DFT results

FeB-type hafnium monosilicide (space group Pnma), shear strain of +4.5% between the [010] and [100] directions by PET-OMAD-S (machine-learned potential) → total energy per atom referenced to zero strain 14.30 meV/atom, shear stress τ 6.124 GPa
chalcopyrite AgInSe2 (space group I-42d), +1% biaxial strain in the (001) plane by PBEsol → total energy per atom referenced to zero strain 0.699 meV/atom, mean in-plane stress σ∥ (positive = tensile) 0.409 GPa
Ba1 O2 Sr1 (space group R-3m), (11-20)-plane biaxial strain: -2.4% by rigid-ion Morse (force field) → total energy per atom referenced to zero strain 8.332 meV/atom, mean in-plane stress σ∥ (positive = tensile) -3.076 GPa
Mg7 O8 Zn1 (space group P2/m), (010)-plane biaxial strain: +3% by PBE → total energy per atom referenced to zero strain 17.67 meV/atom, mean in-plane stress σ∥ (positive = tensile) 9.632 GPa
CoC2N2S2, sheet, +6% uniaxial strain in its plane, at right angles to a shortest lattice vector by MACE-MPA-0 (machine-learned potential) → total energy per atom referenced to zero strain 30.39 meV/atom, uniaxial stress (tension positive) 6.166 N/m
Hf5CuSn3 (space group P63/mcm), +2% biaxial strain in the (0001) plane, other dimensions held by SevenNet-0 (machine-learned potential) → total energy per atom referenced to zero strain 12.91 meV/atom, mean in-plane stress σ∥ (positive = tensile) 4.794 GPa
Co1 Rh1 (space group R-3m), (0001)-plane biaxial strain: -1.5% by CHGNet 0.3.0 (machine-learned potential) → total energy per atom referenced to zero strain 7.486 meV/atom, mean in-plane stress σ∥ (positive = tensile) -6.223 GPa
HfTeF2 (space group P4/mmm), -1% biaxial strain in the (001) plane by TPSS → total energy per atom referenced to zero strain 4.415 meV/atom, mean in-plane stress σ∥ (positive = tensile) -2.417 GPa
zinc sulphide (ZnS) (space group P3m1), shear strain of +6.75% between the [1-100] and [11-20] directions by PET-MAD-S 1.6+D3(BJ) (machine-learned potential) → total energy per atom referenced to zero strain 9.377 meV/atom, shear stress τ 2.378 GPa
Mg1 O3 Zn2 (space group I-4m2), (100)-plane biaxial strain: +0.5% by PBEsol → total energy per atom referenced to zero strain 0.341 meV/atom, mean in-plane stress σ∥ (positive = tensile) 1.082 GPa
cadmium sulphide (CdS) (space group P63mc), +1% (10-10) biaxial strain, out-of-plane dimension fixed by Stillinger-Weber (force field) → total energy per atom referenced to zero strain 2.296 meV/atom, mean in-plane stress σ∥ (positive = tensile) 1.474 GPa
Cl1 N2 P1 Ta2 (space group Pc), (010)-plane biaxial strain: +2% by PET-MAD-S 1.6 (machine-learned potential) → total energy per atom referenced to zero strain 10.11 meV/atom, mean in-plane stress σ∥ (positive = tensile) 5.409 GPa
MgHgI4 (space group P-4m2), +1.5% biaxial strain in the (001) plane, other dimensions held by optB88-vdW → total energy per atom referenced to zero strain 2.141 meV/atom, mean in-plane stress σ∥ (positive = tensile) 0.539 GPa
N2 Ta1 V1 (space group P3m1), -3% strain along the [0001] axis, no transverse cell relaxation by PBEsol (remark: doubtful) → total energy per atom referenced to zero strain 23.27 meV/atom
CeZn5 (space group P6/mmm), +2.4% biaxial strain in the (11-20) plane by PET-OMat-S (machine-learned potential) → total energy per atom referenced to zero strain 7.830 meV/atom, mean in-plane stress σ∥ (positive = tensile) 2.811 GPa
Cd1 Hg1 Te3 Zn1 (space group P3m1), (0001)-plane biaxial strain: -1.2% by PBEsol → total energy per atom referenced to zero strain 2.302 meV/atom, mean in-plane stress σ∥ (positive = tensile) -0.963 GPa